{"compound": "alpha-quartz germania", "system": "Mg_Ge, charge +2, spin 2, about C1 symmetry, nucleus: Ge with 4 O at 1.74 to 1.80 Å, 1.8 Å from the atom with the most spin", "method": "HSE", "remark": "a lower, rearranged state exists; the ground state is unsure; the isotropic part lacks core polarization", "isotropic ⁷³Ge hyperfine coupling a [MHz]": 6.12, "axial ⁷³Ge hyperfine coupling b (A∥ = a + 2b) [MHz]": 0.05}
{"compound": "alpha-germanium", "system": "Ag_Ge, at the measured lattice, charge -2, spin 1/2, about Cs symmetry, nucleus: Ge with 4 Ge at 2.45 to 2.46 Å, 4.01 Å from the atom with the most spin, mean of 2 alike", "method": "r²SCAN on HSE06 geometries", "remark": "probably depends on the cell's size; sensitive to the k-mesh; the isotropic part lacks core polarization", "isotropic ⁷³Ge hyperfine coupling a [MHz]": -10.9, "axial ⁷³Ge hyperfine coupling b (A∥ = a + 2b) [MHz]": -2.00}
{"compound": "zinc-blende SiGe", "system": "Ir_Si, an ordered alloy, charge 0, spin 1/2, about C3v symmetry, nucleus: Ge with 4 Si at 2.40 Å, 5.99 Å from the atom with the most spin, mean of 3 alike", "method": "PBEsol on HSE06 geometries", "remark": "the isotropic part lacks core polarization", "isotropic ⁷³Ge hyperfine coupling a [MHz]": -9.65, "axial ⁷³Ge hyperfine coupling b (A∥ = a + 2b) [MHz]": -1.05}